C$_{4}$GeSi$_{3}$Sn$_{2}$ [#160] | DFT-r2SCAN | density of states within about 0.2 eV of the Fermi level: 0.087 states/eV per atom
CoCuPt$_{2}$ [#10] | DFT-PBEsol | density of states within about 0.2 eV of the Fermi level: 1.200 states/eV per atom | mean Fermi velocity: 2.888 10⁵ m/s | spin polarisation near the Fermi level: -66.76 % | largest spin moment on one atom: 1.849 μB
CdNiS2 [R3m] | DFT-r2SCAN | density of states within about 0.2 eV of the Fermi level: 0.425 states/eV per atom | mean Fermi velocity: 3.217 10⁵ m/s | spin polarisation near the Fermi level: -43.20 % | largest spin moment on one atom: 1.262 μB
MoNbTe4, sheet | DFT-PBE | density of states within about 0.2 eV of the Fermi level: 0.746 states/eV per atom
Co$_{3}$Cu$_{2}$Ni$_{3}$ [#25], biaxially strained by +1% in the (100) plane | DFT-PBEsol | density of states within about 0.2 eV of the Fermi level: 1.100 states/eV per atom | spin polarisation near the Fermi level: -68.04 % | largest spin moment on one atom: 1.662 μB | energy relative to the unstrained cell: 2.590 meV/atom | mean in-plane stress, positive in tension: 3.946 GPa
Ge$_{9}$Sn [#44], +1.5% [100] uniaxial strain | DFT (LDA) | density of states within about 0.2 eV of the Fermi level: 0.030 states/eV per atom
BrFeNiP, sheet | DFT-r2SCAN | density of states within about 0.2 eV of the Fermi level: 0.526 states/eV per atom
CaCoNiSb$_{2}$ [#119] | DFT-PBE | density of states within about 0.2 eV of the Fermi level: 0.790 states/eV per atom | spin polarisation near the Fermi level: -33.15 % | largest spin moment on one atom: 0.615 μB